Simulation summary

Crystal, Symmetry, Case, Functional, Remark, Surface energy per unit area [J m-2]
tetragonal Ga₂ZnIr₂OsGe₂ (001) surface, No. 118, -, r²SCAN, -, 1.9
tetragonal GaZn₂Pt₃ (001) surface, No. 123, -, r2SCAN+rVV10, -, 1.5
rhombohedral Y₃O (10-10) surface, No. 167, -, r²SCAN, -, 1.0
Sc3Pt2AuSnSb2, P3m1, (01-12) surface, r²SCAN, may be polar, 1.4
monoclinic Ni₂TcNb₅B₆ (101) surface, No. 8, spin-paired calculation, r²SCAN, -, 3.3
orthorhombic WTiYO₅N (001) surface, No. 33, -, r²SCAN, -, 1.3
Mg2SbN, P63/mmc, (10-11) surface, r²SCAN, -, 1.0
tetragonal KCsAs (221) surface, No. 127, -, r2SCAN+rVV10, -, 0.3
V3B2, P4/mbm, (211) surface, r²SCAN, -, 3.7
ScSbS3, R3c, (01-15) surface, r²SCAN, -, 0.4
BaCa3Sc2Ta2O12, Pn-3, (210) surface, r²SCAN, -, 1.6
monoclinic HfMnLa₂O₆ (010) surface, No. 14, -, r2SCAN+U, -, 1.2
tetragonal ZnMg₂Li₆Si₃Te₁₂ (100) surface, No. 82, -, r²SCAN, -, 0.4
monoclinic BeMnB₃ (111) surface, No. 11, spin-paired calculation, r²SCAN, -, 2.4
hexagonal AlYO₃ (21-30) surface, No. 185, -, r²SCAN, -, 1.0
CsCdBr2Cl, P4/mmm, (201) surface, r²SCAN, -, 0.2
rhombohedral SbAsTe₃ (0001) surface, No. 160, -, r2SCAN+rVV10, -, 0.2
hexagonal Lu₂AsTe (10-12) surface, No. 194, -, r2SCAN+rVV10, -, 1.2
ZrTi3O8, I-42d, (110) surface, r2SCAN+rVV10, -, 1.0
orthorhombic Rh₂LaSrO₆ (001) surface, No. 31, -, r²SCAN, -, 1.4
monoclinic Nb₄TiHfO₈N₄ (010) surface, No. 7, -, r²SCAN, -, 1.5
CuAu-type GaInP₂ (100) surface, -, -, r²SCAN, -, 0.8
tetragonal Sn₄Th (001) surface, No. 123, -, r²SCAN, -, 0.4
orthorhombic NiCoB₂ (001) surface, No. 38, -, r²SCAN, -, 2.3
orthorhombic Cr₅C₄N (071) surface, No. 38, spin-paired calculation, GGA-PBEsol, -, 4.0
Zr4N3, P4/mmm, (100) surface, r²SCAN, -, 1.6
tetragonal SnInAgSe₄ (110) surface, No. 82, -, r2SCAN+rVV10, -, 0.6
tetragonal InAuZn₂Te₄ (102) surface, No. 121, -, r2SCAN+rVV10, -, 0.4
hexagonal AlAg₃BaSi (10-11) surface, No. 187, -, GGA-PBEsol, -, 0.8
rhombohedral SrHfB₂O₆ (01-12) surface, No. 148, -, r²SCAN, -, 0.8
Al3BO6, Pnma, (120) surface, r²SCAN, -, 1.9
rhombohedral Sc₁₄LiNa₆As₇S₁₄ (12-35) surface, No. 148, -, r²SCAN, may be polar, 0.7